gaseous WMe5 / ωB97M-V//PBE0-D3(BJ) / ground-state 2S+1: 2
β-Si₃N₄, C atom occupying a Si lattice site (CSi), charge +1, spin 1/2, about Cs symmetry, nucleus: Si with 4 N at 1.73 to 1.75 Å, 3.34 Å from the atom with the most spin, mean of 2 alike / r2SCAN on HSE06 geometries / Voronoi spin population of the atom: 0.000 electrons
nitrogen incorporated in place of oxygen in the amorphous InGaZnO₄ network, O site originally coordinated by Ga (1.82 Å), Zn (2.01 Å) and In (2.11 Å) / DD-PBE0 (remark: a learned potential made the glass; not checked against measurements, and a related check on crystals missed; a single hole may be bound too weakly; one site in one model) / (0/+1) defect level below the bottom of the conduction band: 1.09 eV / (-1/0) defect level below the bottom of the conduction band: 1.63 eV / (0/+1) defect level above the top of the valence band: 2.21 eV / (-1/0) defect level above the top of the valence band: 1.66 eV
CH3CHO adsorbed on Co(0001) / optB88-vdW//rev-vdW-DF2 (remark: the same calculation in rev-vdW-DF2 missed its lab check) / adsorption energy ΔE_ads (exothermic negative): -0.97 eV / formation energy relative to CH₄(g), H₂O(g) and H₂(g): 1.52 eV